First-principles data

We ran HSE06 on r2SCAN geometries on an O atom (bonded to 1 In, 1 Ga and 2 Zn; 3.63 Å from the defect) at an O vacancy (charge 0; the missing O was bonded to 2 In and 1 Ga; nearest metals Ga at 1.1 Å, In at 2.0 Å, In at 3.0 Å, Zn at 3.2 Å and In at 3.6 Å) in amorphous InGaZnO$_{4}$ cooled from the melt at 270 K/ps (remark: such values missed their lab check; a learned potential made the glass; includes a lasting rearrangement of the glass; the sign means little, as η is near 1) and found that its ¹⁷O quadrupole coupling constant (C_Q) is 2.97 MHz. We ran DD-r2SCAN on the Ge$_\text{Ga}$–O$_\text{i}$ center in monoclinic Ga$_{2}$O$_{3}$ (most stable geometry for each charge state) (remark: not checked against measurements) and found that its relaxation volume in charge state +1 with the Fermi level at the valence band maximum is 6.8 Å^3, its trace of the relaxation volume tensor for q = +1, E$_{F}$ at the CBM is 14.0 Å^3, its strain derivative of the defect formation energy, dE_f/dε, for biaxial tension in the (001) plane, q = +1, E$_{F}$ at the VBM is -114 meV/% and its rate of change of formation energy with axial tensile strain, stress applied along [100] only, charge +1, electron chemical potential at the valence band maximum is 25 meV/%. We ran ωB97M-V//ωB97X-D3(BJ) on the gas-phase dissociation TiCpBr⁻ → TiBr + Cp⁻ (remark: not checked against measurements; a ground state's spin is unsure) and found that its fragmentation energy at 0 K is 3.38 eV. When Zr(NMe2)4 adsorbed on hydroxylated monoclinic HfO2(-111), with 2.3 terminal OH, 2.3 bridging OH and 2.3 H2O per nm² (coverage 0.76 per nm², reacted: ZrC8H26N4 (with H2 from the surface, on O)) is calculated with ωB97M-V//r2SCAN+rVV10 (remark: not checked against measurements; other products may be lower), the adsorption energy of the reacted state relative to the gas-phase molecule (negative if exothermic) is -2.14 eV. We ran HSE on the Hf$_\text{Si}$–v$_\text{O}$ center in quartz (SiO$_{2}$) (P3$_{2}$21) (M$_{tot}$ = 0 μ_B at q = +2, M$_{tot}$ = 1 μ_B at q = +1, metastable state at q = +2) (remark: one charge is never the lowest (negative U); such values missed their lab check) and found that its reorganisation energy λ for q = +2, starting at the q = +1 equilibrium geometry is 3.73 eV and its reorganisation energy λ for q = +1, starting at the q = +2 equilibrium geometry is 1.79 eV. We ran harmonic transition-state theory on optB88-vdW//rev-vdW-DF2 on the reaction Ru(cyclo[CCHCHCHCH])(C2H5)(CO)2* → Ru(C2H5)(CO)2* + cyclo[CCHCHCHCH]* on Ru(10-15) (remark: the same calculation in rev-vdW-DF2 missed its lab check on barriers) and found that its log10(k$_{f}$/s⁻¹) at 200 °C is 7.0, its log10(k$_{f}$/s⁻¹) at 300 °C is 8.2, its log10(k$_{f}$/s⁻¹) at 400 °C is 9.0 and its log10 of the reverse rate coefficient in s⁻¹ per surface site at 300 °C, for unit coverages of the reacting species is 0.9. We ran transition-state theory on r2SCAN-D4//PBE0-D3(BJ) on the gas-phase reaction Co(MeCp)(chd) + H2 → CoH(chd) + MeCpH (chd: 1,3-cyclohexadiene) (remark: not checked against measurements; the saddle lies below the separated products; the products need a change of spin; oxidative addition wasn't searched) and found that its log10 k$_{eff}$ (s⁻¹) per molecule at 100 Pa co-reactant pressure and 200 °C is -16.5, its log10 k$_{eff}$ (s⁻¹) per molecule at 100 Pa co-reactant pressure and 300 °C is -13.0 and its log10 k$_{eff}$ (s⁻¹) per molecule at 100 Pa co-reactant pressure and 400 °C is -10.5. We ran r2SCAN+rVV10 on a free-standing ZrO$_{2}$ slab (parent phase: monoclinic P21/c, orientation: (-111), cation layers: 2) (4 O replaced by 2 F apiece on each surface per 44 Å² cell) (remark: not checked against measurements; it may have no barrier to the lower form; only metastable) and found that its mean bond length of F bound to 1 cation (at the face with the higher vacuum level) is 1.89 Å, its mean Bader charge of F bound to 1 cation (at the face with the higher vacuum level) is -0.65 e, its mean bond length of fluorine with 2 cation neighbours on the face of higher vacuum level E$_{vac}$ is 2.15 Å, its average Bader charge of F bonded to 2 cations at the surface with the higher vacuum level is -0.73 e, its mean bond length of fluorine with 3 cation neighbours on the face of higher vacuum level E$_{vac}$ is 2.24 Å and its average Bader charge of F bonded to 3 cations at the surface with the higher vacuum level is -0.77 e. We ran B3LYP-D4/C-PCM with no outer waters on the [Ce(HO$_{2}$)(OH)(H$_{2}$O)$_{5}$]⁺ cation in water (distorted dodecahedral, doublet, ligand bound by 1 O and 1 OH, protonated at coordinated O; ligand, in any protonation state: peroxide) and found that its highest harmonic frequency is 3857 1/cm. We ran r2SCAN+rVV10 on an O atom (bonded to Ru) of intact adsorbed RuO4 on Rh(111) (clean surface) (surface concentration Γ = 1.01 nm⁻²) (remark: partly dissociated, with a bond stretched by over 18%; at best metastable, as a reacted form is lower) and found that its bonded O–Ru distance is 1.66 Å and its height above the topmost non-hydrogen atom of the adsorbate-free surface is 3.5 Å. When the sublimation Ga2(C5H10N)2H4(s) → Ga2(C5H10N)2H4(g) (C5H10N has SMILES C1CC[N-]CC1) (molecular solid crystallizing in P21/c, primitive cell containing 2 formula units) is calculated with r2SCAN-D4//rev-vdW-DF2 (remark: the same calculation in rev-vdW-DF2 missed its lab check on differences between like compounds), the magnitude of the static lattice energy (vibrations neglected) is 96.1 kJ/mol, the molar sublimation enthalpy Δ_subH_m(298 K) is 91.6 kJ/mol and the ΔE$_{disp}$ (D4 part of the static sublimation energy) is 64.5 kJ/mol. When the reaction SiH2Cl2(g) → SiHCl2* + H* (dissociative adsorption; SiHCl2 goes to the Si atom and H to the Ge atom) at the two atoms of one dimer (bare Si and bare Ge) on clean Si$_{0.5}$Ge$_{0.5}$(001)-(2×1) strained to Si (−2.0%) (lateral cell area of 2.36 nm²) is calculated with transition-state theory on r2SCAN+rVV10 (remark: this method missed its lab check on barriers; one random arrangement of the alloy), the log k (base 10, s⁻¹) referenced to the adsorbed state, T = 800 °C is 10.0 and the log k (base 10, s⁻¹) referenced to the adsorbed state, T = 1000 °C is 10.3. We ran r²SCAN on a Zn atom (bonded to 4 O; 3.08 Å from the defect) at an O vacancy (charge 0; the missing O was bonded to 1 In and 3 Zn; nearest metals Zn at 1.5 Å, Zn at 1.6 Å, In at 2.0 Å, Zn at 3.1 Å and Ga at 3.6 Å) in amorphous mixed oxide of indium, gallium and zinc in the atomic proportions 2:1:2 (remark: not checked against measurements; a learned potential made the glass; with the core hole its sign may differ) and found that its initial-state contribution to the Zn 1s binding energy shift from the average over Zn atoms in the defect-free film is 0.04 eV and its initial-state chemical shift of the Zn 1s XPS binding energy from the same atom's defect-free value is 0.07 eV. When NiAl (Pm-3m) (uniaxial tension along [100] superimposed on a constant hydrostatic pressure of 8 GPa, other stress components relaxed, stress and strain relative to the hydrostatic state) is calculated with r²SCAN, the lateral strain in the [010] direction at 30% elongation is -9.8 %, the lateral strain in the [010] direction at 32.5% elongation is -10.2 %, the lateral strain in the [010] direction at 35% elongation is -10.5 % and the lateral strain in the [010] direction at 37.5% elongation is -10.7 %. We ran r²SCAN on an In atom (bonded to 5 O; 3.75 Å from the defect) at interstitial H (charge +1; as a hydroxyl; nearest metals Ga at 2.5 Å, Zn at 2.7 Å, In at 2.8 Å, Ga at 3.4 Å and Ga at 3.4 Å) in amorphous mixed oxide of indium, gallium and zinc in the atomic proportions 1:3:2 (remark: not checked against measurements; a learned potential made the glass; without the cell's charged background, about 0.2 eV higher per unit of positive charge; with the core hole its sign may differ) and found that its initial-state contribution to the In 1s binding energy shift from the average over In atoms in the defect-free film is 0.19 eV and its initial-state chemical shift of the In 1s XPS binding energy from the same atom's defect-free value is -0.04 eV. We ran HSE on N on Te's site in ZnTe (F-43m) (with the pure elements as reservoirs) (remark: not checked against measurements) and found that its formation energy with the Fermi level at midgap is 1.89 eV, its equilibrium charge state for a mid-gap Fermi level is -1 e and its formation energy E$_{f}$ of the defect with charge -1 for a Fermi level at the top of the valence band is 3.06 eV. When one impact of a neutral 25 eV Ar atom on p(2×2) asymmetric-dimer model of clean Si(100) (incident along the normal, on a line that passes 1.31 Å from Si 0.7 Å below the top and 0.90 Å from Si 1.4 Å below the top, slab at 0 K) is calculated with r2SCAN molecular dynamics (remark: not checked against measurements; one trajectory, not a mean), the final translational energy E$_{f}$ of scattered Ar is 1.30 eV, the kinetic energy of reflected argon normalised to its impact energy (E/E$_{0}$) is 5.2 %, the exit angle of the scattered Ar from the surface normal is 16 degrees and the change in flight direction of the Ar projectile on reflection is 164 degrees. When an In atom (neighbours O at 2.03, 2.09, 2.11, 2.13 and 2.43 Å; nearest metal Ga at 3.14 Å; 2.42 Å from the defect) at an O vacancy (charge +1; the missing O was bonded to 2 In, 1 Ga and 1 Zn; nearest metals Zn at 1.6 Å, In at 1.9 Å, In at 2.4 Å, Ga at 2.6 Å and Ga at 3.7 Å) in amorphous In-Ga-Zn oxide (In:Ga:Zn = 2:3:1) is calculated with r²SCAN (remark: a learned potential made the glass; it may ionize in a larger cell; this form is never the stable one in HSE06), the spin-up minus spin-down s-electron count in the atomic PAW sphere is 0.003 electrons, the n$_{p}$↑ − n$_{p}$↓ within the atomic PAW sphere is -0.001 electrons and the d component of the site-projected spin magnetisation (PAW sphere) is 0.000 electrons. We ran RPBE//rev-vdW-DF2 on the splitting of surface-bound SiH$_{2}$Cl$_{2}$ into adsorbed SiH$_{2}$Cl and one chlorine adatom on the silicon-terminated (111) face of C54-structure TiSi$_{2}$ precovered with 8.8 extra silicon atoms per square nanometer (lateral cell area: 1.36 nm²) (remark: it binds differently on the clean surface; the clean surface's value is doubtful) and found that its E$_{TS}$(covered) − E$_{TS}$(clean), both relative to the gas phase is 0.73 eV. When the reaction N-H* + Mo(NtBu)2(NMe2)2 → N-Mo(NtBu)(NHtBu)(NMe2)2* (Mo(NtBu)2(NMe2)2 = bis(tert-butylimido)bis(dimethylamido)molybdenum) on amorphous Si3N4 with 4.3 NH2 and 4.3 NH per nm² (2.33 nm² cell) is calculated with rev-vdW-DF2//r2SCAN+rVV10 (remark: r2SCAN+rVV10 missed its lab check on barriers; a lower path may exist; its edge-sharing tetrahedra may be unusually reactive; one patch of a glass that a learned potential made; the slab has a lower form), the activation energy from the adsorbed state is 1.44 eV and the ΔE$_{TS}$ (vs. separated reactants) is 0.51 eV. We ran HSE on a H$_\text{O}$ center in paratellurite (TeO$_{2}$) and found that its distance between H and its nearest neighbor Te in the +1 charge state is 1.68 Å, its off-center distance of the H dopant, charge state +1 is 0.37 Å, its distance between H and its nearest neighbor Te in the -1 charge state is 1.71 Å and its off-center distance of the H dopant, charge state -1 is 1.00 Å. When Si2Cl6 adsorbed on bare α-Al2O3(0001) (coverage 0.73 per nm², intact) is calculated with rev-vdW-DF2//r2SCAN+rVV10 (remark: not checked against measurements; at best metastable, as a reacted form is lower in r2SCAN+rVV10), the adsorbate binding energy E$_{b}$ (more negative = stronger binding) is -0.85 eV. When Ge in place of one Zr atom 4.3 Å below the Si-terminated ZrSi2(021) surface (axes c < a < b) is calculated with rev-vdW-DF2, the vertical offset of Ge above the highest atoms of the clean substrate is -4.15 Å, the Ge off-centering distance is 0.48 Å, the d$_{min}$(Ge–Si) is 2.51 Å, the net Bader charge of Ge is 0.05 e and the maximum host-atom displacement is 0.18 Å. We ran HISS on F_O in amorphous In-Ga-Zn-O (In:Ga:Zn = 1:4:1) (O site, originally CN = 3 with r(O–Ga) = 1.81, 1.93, 1.94 Å, E$_{C}$ − E$_{F}$ = 0, w.r.t. ½F$_{2}$ and ½O$_{2}$) (remark: a learned potential made the glass; not checked against measurements; one site in one model) and found that its energy required to form the defect in charge state +1 is 0.08 eV. When PhSH adsorbed on bare Mo(110) (associative (non-dissociative) adsorption at 0.89 nm⁻²) is calculated with r2SCAN+rVV10 (remark: at best metastable, as a reacted form is lower in r2SCAN+rVV10), the net charge of the adsorbed species by Bader partitioning is -1.35 e and the change in surface work function due to the adsorbate is -0.92 eV. We ran HISS on a Si dangling bond (backed by two Ge and one O) with added O near the interface of HfO2/SiO2 on Si0.75Ge0.25(001) strained to Si (0.4 Å into Si$_{0.75}$Ge$_{0.25}$ from interface 4, the lower-side (001) Si$_{0.75}$Ge$_{0.25}$–SiO$_{2}$ interface) (remark: one site in one model; one charge is only metastable; a lower structure may be missing; the passivant also bonds to other atoms; includes a wider rearrangement of the stack; the same calculation in HSE06 missed its lab check) and found that its trap energy E$_{T}$ − E$_{V}$ for the +1/-1 transition, with respect to the Si$_{0.75}$Ge$_{0.25}$ valence band is -0.19 eV and its trap energy E$_{T}$ − E$_{V}$ for the 0/-1 transition, with respect to the Si$_{0.75}$Ge$_{0.25}$ valence band is -0.31 eV. We ran harmonic transition-state theory on rev-vdW-DF2 on Si$_{2}$Cl$_{6}$(ads) → SiCl$_{2}$SiCl$_{3}$(ads) + Cl(ads) on CoSi$_{2}$(111) (Si termination, Co precoverage 2.7 nm⁻²) (lateral cell area: 1.12 nm²) (remark: this method missed its lab check on clean surfaces' barriers; DFT didn't follow the whole path; the saddle is mainly another motion than the bond's breaking) and found that its log10(k$_{f}$/s⁻¹) at 200 °C is 11.8, its log10(k$_{f}$/s⁻¹) at 300 °C is 11.9, its log10(k$_{f}$/s⁻¹) at 400 °C is 11.9 and its log10 γ at 300 °C, γ = reaction probability per gas-surface collision is 0.0. We ran r²SCAN on an O atom (bonded to 2 In, 1 Ga and 1 Zn; 3.67 Å from the defect) at interstitial H (charge +1; as a hydroxyl; nearest metals In at 2.3 Å, Ga at 2.6 Å, In at 2.6 Å, In at 2.7 Å and Ga at 2.9 Å) in amorphous In-Ga-Zn oxide (In:Ga:Zn = 2:2:1) (remark: not checked against measurements; a learned potential made the glass; without the cell's charged background, about 0.2 eV higher per unit of positive charge; with the core hole its sign may differ) and found that its initial-state contribution to the O 1s binding energy shift from the average over O atoms in the defect-free film is 0.16 eV and its initial-state chemical shift of the O 1s XPS binding energy from the same atom's defect-free value is 0.07 eV. When the Si adatom on Ca/Si-terminated CrB-type CaSi(001) (ideal cut) is calculated with r2SCAN + transition-state theory with r2SCAN vibrations (remark: this method missed its lab check on pure metals' adatoms; uses lower magnetic states in which it wasn't relaxed; this ideal face wouldn't be stable in equilibrium), the log10[D$_{d}$ (cm²/s)] along [100] at T = 300 °C is -15.1, the log10 [δ_sD_s (cm³/s)] along [100], 100 °C, stoichiometric compound is -33.0, the log10 [δ_sD_s (cm³/s)] along [100], 300 °C, stoichiometric compound is -24.5 and the log10 [δ_sD_s (cm³/s)] along [100], 400 °C, stoichiometric compound is -22.2. We ran LDA on ZrO$_{2}$:Pb (3.12 cat%) in the monoclinic P21/c phase with compensating V_O on 1.56% of sites (fully relaxed Zr$_{31}$PbO$_{63}$ supercell, one special quasi-random structure) (remark: not checked against measurements) and found that its average high-frequency dielectric constant ε$_{∞}$ is 5.39. We ran r2SCAN on r2SCAN+rVV10 geometries on the reaction Si-O + H2O → Si-OH + H-O of one molecule with one Si-O bond in amorphous CaMgSi2O6 (at one 1.61 Å bond picked for a low transition state, with the attacked Si bonded to 4 O, and the leaving O to 1 Si and 3 Ca at angles of 94°, 105° and 136° to the bond) (remark: barely checked against measurements; a learned potential made the glass; other bonds change too; probably about 0.2 eV too low, to judge by coupled cluster on molecules; the search is unsure in glasses with a metal; the highest of 2 saddles; the attacked bond doesn't fully break) and found that its reaction barrier measured from the free molecule and the empty glass is 0.40 eV. When the gas-phase reaction TaCl(OiPr)4 → Ta(OiPr)4 + Cl is calculated with r2SCAN-D4//PBE0-D3(BJ), the bond dissociation enthalpy at 298 K is 462.0 kJ/mol.